DFT results

tetragonal Ta$_{2}$S (P4/nmm) | r2SCAN+SOC | density of electronic states g(E) within roughly 0.2 eV on either side of the Fermi level 0.462 states/eV per atom
rhombohedral Pt$_{6}$Ga$_{8}$Ge(10$\bar{1}$1) surface (R$\bar{3}$), film 11.8 angstroms in thickness | DFT (r2SCAN) | density of electronic states g(E) within roughly 0.2 eV on either side of the Fermi level 0.305 states/eV per atom
orthorhombic Hf$_{3}$Pt$_{2}$PdZnIn$_{2}$(010) surface (Amm2), film 6.4 angstroms in thickness | DFT-PBEsol | density of electronic states g(E) within roughly 0.2 eV on either side of the Fermi level 1.064 states/eV per atom
CaGe2, (11-20) film, about 10 Å thick | DFT-PBEsol | density of electronic states g(E) within roughly 0.2 eV on either side of the Fermi level 0.551 states/eV per atom
BaRh$_{2}$GeP, slab model of the (100) surface, approx. thickness 8 Å, Ru instead of the outermost Rh | GAM | density of electronic states g(E) within roughly 0.2 eV on either side of the Fermi level 0.578 states/eV per atom
tetragonal Co$_{8}$Ga (I4/mmm) | DFT-PBEsol | density of electronic states g(E) within roughly 0.2 eV on either side of the Fermi level 1.011 states/eV per atom | DOS spin polarization near E$_{F}$ -58.70 % | modulus of rigidity (Hill average) 101.2 GPa | E$_{VRH}$ 263.9 GPa | second-order elastic constant C$_{11}$ 373.4 GPa | second-order elastic constant C$_{12}$ 113.8 GPa
Ca3Pd4Bi2 (C2/m), (110) surface, 8.4 Å film | DFT-PBEsol | density of electronic states g(E) within roughly 0.2 eV on either side of the Fermi level 0.508 states/eV per atom
tetragonal Zr$_{2}$BiO$_{2}$(101) surface (I4/mmm), film 3.5 angstroms in thickness | DFT (LDA) | density of electronic states g(E) within roughly 0.2 eV on either side of the Fermi level 0.388 states/eV per atom
BaAuIn3 (I4mm), (100) surface, 9.5 Å film | r2SCAN+D3(BJ) | density of electronic states g(E) within roughly 0.2 eV on either side of the Fermi level 0.568 states/eV per atom
D019 Ti$_{3}$Sn(0001) surface, film 9.4 angstroms in thickness | DFT-PBEsol | density of electronic states g(E) within roughly 0.2 eV on either side of the Fermi level 1.483 states/eV per atom
Sr2NiCu (R3m), (11-20) surface, 4.2 Å film | WC | density of electronic states g(E) within roughly 0.2 eV on either side of the Fermi level 0.755 states/eV per atom
cubic PuRh$_{3}$(111) surface (Pm$\bar{3}$m), film 11.4 angstroms in thickness | hybrid DFT (HSE06) | density of electronic states g(E) within roughly 0.2 eV on either side of the Fermi level 0.949 states/eV per atom
orthorhombic Sr$_{2}$CaIr(010) surface (Pnma), film 14.5 angstroms in thickness | DFT (r2SCAN) | density of electronic states g(E) within roughly 0.2 eV on either side of the Fermi level 0.420 states/eV per atom
monoclinic chromium diphosphide(100) surface (C2/m), film 17.6 angstroms in thickness | DFT (LDA) | density of electronic states g(E) within roughly 0.2 eV on either side of the Fermi level 0.393 states/eV per atom
Y$_{4}$PdZn$_{2}$Al, slab model of the (10$\bar{1}$0) surface, thickness ≈ 7 Å, indexed as {211} in the underlying cubic cell, In substituted for the outermost Al | DFT-PBEsol | density of electronic states g(E) within roughly 0.2 eV on either side of the Fermi level 0.907 states/eV per atom
hexagonal ZrAuIn(10$\bar{1}$0) surface (P$\bar{6}$2m), film 6.2 angstroms in thickness | BEEF-vdW | density of electronic states g(E) within roughly 0.2 eV on either side of the Fermi level 1.092 states/eV per atom
tetragonal IrNiSn$_{4}$(101) surface (P4/mmm), film 14.5 angstroms in thickness | hybrid DFT (HSE06) | density of electronic states g(E) within roughly 0.2 eV on either side of the Fermi level 0.256 states/eV per atom
monoclinic vanadium sesquioxide (C2/m) | DFT (LDA) | density of electronic states g(E) within roughly 0.2 eV on either side of the Fermi level 0.681 states/eV per atom
hexagonal vanadium disilicide(11$\bar{2}$0) surface, film 9.8 angstroms in thickness | rev-vdW-DF2 | density of electronic states g(E) within roughly 0.2 eV on either side of the Fermi level 0.692 states/eV per atom
La2AsSe (P4/mmm), (110) surface, 12.1 Å film | hybrid DFT (HSE06) (remark: doubtful) | density of electronic states g(E) within roughly 0.2 eV on either side of the Fermi level 0.254 states/eV per atom
orthorhombic TiCoGeSi(100) surface (Pmn2$_{1}$), film 7.6 angstroms in thickness | DFT (r2SCAN) | density of electronic states g(E) within roughly 0.2 eV on either side of the Fermi level 0.681 states/eV per atom
Ir$_{4}$Co, slab model of the (0001) surface, thickness ≈ 11 Å, indexed as {111} in the underlying cubic cell | DFT (LDA) | density of electronic states g(E) within roughly 0.2 eV on either side of the Fermi level 1.309 states/eV per atom | DOS spin polarization near E$_{F}$ -7.06 % | highest spin moment of any atom 1.336 μB
hexagonal TaNiGa(11$\bar{2}$0) surface (P$\bar{6}$m2), film 6.2 angstroms in thickness | optPBE-vdW | density of electronic states g(E) within roughly 0.2 eV on either side of the Fermi level 0.985 states/eV per atom
K2NaCdF6 (I4/m), (100) surface, 12.0 Å film | r2SCAN+SOC (remark: doubtful: the average over energy may be far from the value at the Fermi level itself, and can even change the other way) | density of electronic states g(E) within roughly 0.2 eV on either side of the Fermi level 1.086 states/eV per atom
VMo4 (C2/m), (001) surface, 10.7 Å film | hybrid DFT (HSE06) | density of electronic states g(E) within roughly 0.2 eV on either side of the Fermi level 0.583 states/eV per atom
La3Co (Pnma), (001) surface, 9.7 Å film | AM05 | density of electronic states g(E) within roughly 0.2 eV on either side of the Fermi level 1.375 states/eV per atom
V3W6Cr2 (C2/m), (110) surface, 8.5 Å film | DFT (r2SCAN) | density of electronic states g(E) within roughly 0.2 eV on either side of the Fermi level 0.764 states/eV per atom
cubic ordered Ta$_{0.5}$Nb$_{0.5}$W(110) surface (Fm$\bar{3}$m), film 6.8 angstroms in thickness | DFT-PBEsol | density of electronic states g(E) within roughly 0.2 eV on either side of the Fermi level 0.988 states/eV per atom
ZrPtGa2 (Pnma), (001) surface, 14.8 Å film | DFT-PBEsol | density of electronic states g(E) within roughly 0.2 eV on either side of the Fermi level 0.449 states/eV per atom
tetragonal Ru$_{3}$Ir$_{2}$NiAl$_{2}$ (P4/mmm) | hybrid DFT (HSE06) | density of electronic states g(E) within roughly 0.2 eV on either side of the Fermi level 0.505 states/eV per atom
tetragonal FePd$_{2}$Zn(110) surface (P4/mmm), film 3.9 angstroms in thickness | hybrid DFT (HSE06) | density of electronic states g(E) within roughly 0.2 eV on either side of the Fermi level 0.380 states/eV per atom | DOS spin polarization near E$_{F}$ -40.65 % | highest spin moment of any atom 3.506 μB
cubic Ta$_{2}$Co$_{6}$B(111) surface (Fm$\bar{3}$m), film 8.5 angstroms in thickness | DFT (r2SCAN) | density of electronic states g(E) within roughly 0.2 eV on either side of the Fermi level 0.587 states/eV per atom | DOS spin polarization near E$_{F}$ -51.85 % | highest spin moment of any atom 0.988 μB